DFT results

CoNi3Si4 in P21/m was studied in DFT (r2SCAN), where its net magnetic moment equals 0.00 μB per atom. Within r²SCAN+rVV10, MgSbF5 in Cmcm, orthorhombic is found to have a net magnetic moment of 0.00 μB per atom. Within DFT (r2SCAN), SrYNi2P2 in P63/mmc, hexagonal is found to have a net magnetic moment of 0.00 μB per atom. Within DFT (r2SCAN), Zr2Se in Pnnm, orthorhombic is found to have a net magnetic moment of 0.00 μB per atom.